First-principles data

formula  case  theory  remark  result
InGaZnO4 (amorphous, quench rate = 270 K/ps)  O atom (neighbours Ga at 1.84 Å (which has 4 O), Zn at 1.94 Å (4 O), Zn at 1.97 Å (4 O), In at 2.52 Å (6 O)), defect-free, quenched sample 5, 1 eV broadening, energy scale calibrated to ZnO's measured peak  r2SCAN with a full core hole  such values missed their lab check; a learned potential made the glass  onset of the O K-edge absorption (where the cross-section reaches 0.25 Mb) 532.55 eV; centroid of the O K-edge absorption (over 528 to 548 eV) 538.37 eV; peak energy of the O K-edge absorption (1st of 2 peaks) 535.0 eV; peak energy of the O K-edge absorption (2nd of 2 peaks) 545.2 eV
amorphous indium gallium zinc oxide with an atomic ratio of In:Ga:Zn = 1:4:1  O atom (neighbours Ga at 1.89 Å (which has 4 O), Ga at 1.90 Å (5 O), In at 2.18 Å (6 O)), defect-free, quenched sample 1, 1 eV broadening, energy scale calibrated to ZnO's measured peak  r2SCAN with half a core hole  such values missed their lab check; a learned potential made the glass  onset of the O K-edge absorption (where the cross-section reaches 0.25 Mb) 532.84 eV; centroid of the O K-edge absorption (over 528 to 548 eV) 539.00 eV; peak energy of the O K-edge absorption (1st of 3 peaks) 535.1 eV; peak energy of the O K-edge absorption (2nd of 3 peaks) 537.4 eV; peak energy of the O K-edge absorption (3rd of 3 peaks) 539.6 eV
amorphous indium gallium zinc oxide with an atomic ratio of In:Ga:Zn = 1:1:2  O atom (neighbours Zn at 1.83 Å (which has 3 O), Ga at 1.86 Å (4 O), Ga at 1.91 Å (4 O); 3.4 Å from the defect) at an O vacancy (charge +2; the missing O was bonded to 2 In and 2 Zn; nearest metals Zn at 1.8 Å, In at 2.3 Å, In at 2.3 Å, Zn at 2.8 Å and Ga at 3.3 Å), 1 eV broadening, energy scale calibrated to ZnO's measured peak  r2SCAN with a full core hole  such values missed their lab check; a learned potential made the glass  onset of the O K-edge absorption (where the cross-section reaches 0.25 Mb) 532.39 eV; centroid of the O K-edge absorption (over 528 to 548 eV) 538.99 eV; peak energy of the O K-edge absorption (1st of 2 peaks) 537.0 eV; peak energy of the O K-edge absorption (2nd of 2 peaks) 538.9 eV
amorphous oxide of Ga and Zn in the atomic ratio 2:1  O atom (neighbours Ga at 1.85 Å (which has 4 O), Ga at 1.87 Å (3 O), Zn at 2.17 Å (6 O); 2.92 Å from the defect) at an O vacancy (charge 0; the missing O was bonded to 2 Ga and 1 Zn; nearest metals Ga at 1.5 Å, Ga at 1.7 Å, Zn at 2.2 Å, Ga at 3.2 Å and Ga at 3.3 Å), 1 eV broadening, energy scale calibrated to ZnO's measured peak  r2SCAN with a full core hole  such values missed their lab check; a learned potential made the glass  onset of the O K-edge absorption (where the cross-section reaches 0.25 Mb) 531.61 eV; centroid of the O K-edge absorption (over 528 to 548 eV) 538.82 eV; peak energy of the O K-edge absorption (1st of 2 peaks) 536.0 eV; peak energy of the O K-edge absorption (2nd of 2 peaks) 542.0 eV